With r2SCAN+rVV10, we obtain for the (110) face of Cs₂GeSe₄ (space group C2/m) (terminated by Cs over Se) a surface formation energy of 0.2 J m⁻².

Calculations on a vacancy–nitrogen defect pair (V_{Al}–N_{O}) in rhombohedral perovskite lanthanum aluminium oxide with HSE06 (remark: the host may rearrange around v_Al(-1)) yield a binding energy Eb for N_{O}⁺³ + V_{Al}⁻¹ -> (N_{O}-V_{Al})⁺² (positive means attraction) of 5.86 eV.

Calculations on lanthanum-site praseodymium in cubic lanthanum sesquioxide (space group Ia3̄) (site 24d at 0.28 0 0.25) with r2SCAN with HSE06 band edges (remark: further charges may be stable) yield an unpaired electron count excluding 4f shells at charge 0 of 0.00 and an unpaired electron count excluding 4f shells at charge -1 of 1.

With HSE06, we obtain for the (001) surface of NaReO4 (space group I41/a) (ending in 2 O over NaRe, from the bulk band edges) an ionization energy of 9.2 eV.

With DD-RSH-CAM, we obtain for antisite zinc on the selenium sublattice in MgSe₃Zn₂ (space group Cc) (site 4a at 0.37 0.24 0.63) (remark: further charges may be stable) a (+1/+2) defect level above the top of the valence band of 2.10 eV, a (+1/+2) defect level below the bottom of the conduction band of 1.41 eV, a (0/+1) defect level above the top of the valence band of 2.26 eV, a (0/+1) defect level below the bottom of the conduction band of 1.26 eV, a (-1/0) defect level above the top of the valence band of 3.06 eV and a (-1/0) defect level below the bottom of the conduction band of 0.46 eV.

With r2SCAN+rVV10, we obtain for a dilute Cu solute in Ti3Te4 (space group C2/m) (remark: it replaces Ti) an enthalpy of solution at saturation of 0.51 eV and a relaxation volume ΔV_rel of -6.4 Å³ per solute atom.

With r2SCAN with HSE06 band edges, we obtain for an oxygen monovacancy in titanite-type AlCaO₅Ta (site 8f at 0.19 0.44 0.91) an emission linewidth at 300 K for hole capture by the 0 charge state of 0.75 eV.

Calculations on the (100) surface of NaAlTe2 (space group I4/mcm) (ending in Te over NaAl) with r2SCAN+rVV10 yield a mean in-plane tensile surface stress of 0.8 N/m.

With r2SCAN, we obtain for the (001) face of Ba₂BiO₄ (space group P1) (terminated by O over O, 2 Ba and 2 O and, on the other side, terminated by O over O, 2 Ba and O) an average surface energy of 0.60 J m⁻² and an average isotropic surface stress (positive = tensile) of 0.7 N/m.

With r2SCAN with HSE06 band edges, we obtain for calcium-site lithium in CaO₆Y₂Zr (space group R3) (in the growth that favours it most) an E_form (EF at midgap) of -0.06 eV.

Calculations on a hydrogen interstitial defect in Cu₃PSSe₃ (space group Cm) (in the growth that favours it most) with r2SCAN with HSE06 band edges yield a formation energy in the +1 charge state with the Fermi level at the valence band maximum of 1.20 eV, a formation energy in the 0 charge state with the Fermi level at the valence band maximum of 2.09 eV and a formation energy in the -1 charge state with the Fermi level at the valence band maximum of 2.21 eV.

With r2SCAN with HSE06 band edges, we obtain for arsenic-site carbon in AsBiIr₂Ti₂ (space group Pm) (site 1a at 0.99 0 0.51) (remark: further charges may be stable) a (-1/0) defect level above the top of the valence band of 0.31 eV and a (-1/0) defect level below the bottom of the conduction band of 0.93 eV.

With r2SCAN with HSE06 band edges, we obtain for a barium monovacancy in Ag₂BaF₆Pd (space group C2/m) a (-1/0) defect level above the top of the valence band of 1.27 eV, a (-1/0) defect level below the bottom of the conduction band of 2.02 eV, a (-2/-1) defect level above the top of the valence band of 1.81 eV and a (-2/-1) defect level below the bottom of the conduction band of 1.48 eV.

Calculations on oxygen-site chlorine in AgMoO₆P (space group P2₁/c) (site 4e at 0.04 0.16 0.76) with r2SCAN with HSE06 band edges yield a (0/+1) defect level above the top of the valence band of 1.91 eV and a (0/+1) defect level below the bottom of the conduction band of 1.44 eV.

Calculations on the (010) face of strontium selenogallate (SrGa₂Se₄) (space group Cccm) (terminated by half a layer of Sr over Se, from the bulk band edges) with r2SCAN+rVV10 yield an electron affinity χ of 2.2 eV.

With HSE06, we obtain for antisite aluminum on the lanthanum sublattice in Al₂La₄O₉ (space group P2₁/c) (site 4e at 0.47 0.58 0.19) a (-1/0) defect level above the top of the valence band of 5.34 eV, a (-1/0) defect level below the bottom of the conduction band of 0.37 eV, a (-2/-1) defect level above the top of the valence band of 5.54 eV and a (-2/-1) defect level below the bottom of the conduction band of 0.18 eV.